Calculated properties

compound & space group & functional & remark & energy of mixing from Na2ZnS2 and Na2CdS2 in the Ibam structure [meV/atom] \\
\hline
Na4ZnCdS4 & I222 & LDA & doubtful: it includes the strain energy of another functional's geometry & 7.167 \\